First-principles data

a P6₃/m Nb₃S₄(10-10)/Cmcm LaRh(001) stack was studied in r2SCAN+rVV10, where its work of separation equals 1.74 J/m², its shortest distance across equals 2.34 Å and its contact potential equals 1.91 eV. Within r2SCAN+rVV10, a Pm-3m ScPt(110)/C2/m In₂Si₂O₇(110) stack (remark: this method failed a lab check: work of separation) is found to have a work of separation of 2.40 J/m². Within r2SCAN+rVV10, the interface between CoAl(110) and Y-terminated YB₂(0001) (aluminium diboride type) is found to have a work of separation of 3.26 J/m², a work of adhesion (at most twice the metal's surface energy) of 3.26 J/m², a contact angle of 77 degrees and a spacing of 2.61 Å. a Cmcm TiSi₂(021)/P6₃mc MgTe(10-10) stack was studied in r2SCAN+rVV10 (remark: this method failed a lab check: work of separation), where its work of separation equals 0.66 J/m². a P6₃/mmc NiAs(10-10)/C2/c Ta₂O₅(100) stack was studied in r2SCAN+rVV10 (remark: this method failed a lab check: work of separation), where its work of separation equals 0.51 J/m². Within r2SCAN+rVV10, a Ccce AuSn₄(010)/Imma SiB₃(100) stack (remark: this method failed a lab check: work of separation) is found to have a work of separation of 2.58 J/m². a R-3m PtCoO₂(0001)/P-3m1 Er₂O₂Se(0001) stack was studied in r2SCAN+rVV10 (remark: this method failed a lab check: work of separation), where its work of separation equals 2.68 J/m². a Cmc2₁ BaMgF₄(010)/R3m MoS₂(0001) stack was studied in r2SCAN+rVV10, where its work of separation equals 0.31 J/m², its shortest distance across equals 2.98 Å and its interface dipole equals 0.04 eV. Within r2SCAN+rVV10, Fdd2 Ag2O3(010) on Pm-3m LaAlO3(100) is found to have a work of separation of 1.93 J/m², a shortest distance across of 1.85 Å and an interface dipole of 0.27 eV. Within r2SCAN+rVV10, a P6₃/mmc WS₂(0001)/Fm-3m PbSe(111) stack is found to have a work of separation of 0.26 J/m², a shortest distance across of 3.25 Å and an interface dipole of 0.46 eV. a P6₃/mmc Ti₃AlC₂(0001)/Pnma LaYO₃(110) stack was studied in r2SCAN+rVV10 (remark: this method failed a lab check: work of separation), where its work of separation equals 2.26 J/m². a Pnma SrCaGe(001)/C2/c Nb₂O₅(100) stack was studied in r2SCAN+rVV10, where its work of separation equals 1.54 J/m², its shortest distance across equals 2.28 Å and its interface dipole equals -2.46 eV. an I-42d CuGaTe₂(103)/I-42d CuAlTe₂(103) stack, lattice match 2 was studied in r2SCAN+rVV10, where its work of separation equals 1.37 J/m², its shortest distance across equals 2.56 Å and its interface dipole equals -0.31 eV. Within r2SCAN+rVV10, the interface between Sb(0001) and NaTaO₃(120) (orthorhombic perovskite type) (remark: this method failed a lab check: a work of adhesion's change between two substrates) is found to have a work of separation of 0.24 J/m² and a work of adhesion (at most twice the metal's surface energy) of 0.24 J/m². Within r2SCAN+rVV10, the interface between RuAl(110) and AlF₃(10−10) (rhombohedral trifluoride type) (remark: this method failed a lab check: a work of adhesion's change between two substrates) is found to have a work of separation of 0.84 J/m², a work of adhesion (at most twice the metal's surface energy) of 0.84 J/m² and a contact angle of 134 degrees. the interface between Pb(111) and Ti-terminated Ti₅Si₃(0001) (Mn5Si3 type) was studied in r2SCAN+rVV10, where its work of separation equals 1.92 J/m², its work of adhesion (at most twice the metal's surface energy) equals 0.93 J/m², its contact angle equals 0 degrees and its spacing equals 1.55 Å. Pnnm CrB4(001) on P63/mmc V2AlC(0001) was studied in r2SCAN+rVV10, where its work of separation equals 5.70 J/m², its shortest distance across equals 2.11 Å and its contact potential equals 0.14 eV. Within r2SCAN+rVV10, a P2₁/m HfSe₃(001)/R-3m GeSb₂Te₄(0001) stack is found to have a work of separation of 0.31 J/m², a shortest distance across of 3.79 Å and an interface dipole of 0.28 eV. Within r2SCAN+rVV10, a P-3m1 PtSe₂(0001)/P-3m1 SrMg₂As₂(0001) stack (remark: this method failed a lab check: work of separation) is found to have a work of separation of 0.54 J/m². a Pnma SrTa₂O₆(001)/Pnma Sb₂S₃(100) stack was studied in r2SCAN+rVV10, where its work of separation equals 0.65 J/m², its shortest distance across equals 2.32 Å and its interface dipole equals -0.14 eV. a Fd-3m YIr₂(111)/P6₃/mmc LiO(0001) stack was studied in r2SCAN+rVV10 (remark: this method failed a lab check: work of separation), where its work of separation equals 6.70 J/m². Within r2SCAN+rVV10, a Fm-3m CeO₂(111)/C2/c Bi₂Ti₄O₁₁(201) stack is found to have a work of separation of 1.07 J/m², a shortest distance across of 1.92 Å and an interface dipole of -0.75 eV. an I-4 Cu₂ZnGeTe₄(001)/I4/mmm Ba₂SnO₄(001) stack was studied in r2SCAN+rVV10, where its work of separation equals 0.93 J/m², its shortest distance across equals 1.86 Å and its interface dipole equals 2.91 eV. Within r2SCAN+rVV10, a Pnnm CuSe₂(010)/Fm-3m LuS(100) stack is found to have a work of separation of 2.77 J/m², a shortest distance across of 2.61 Å and a contact potential of 2.87 eV.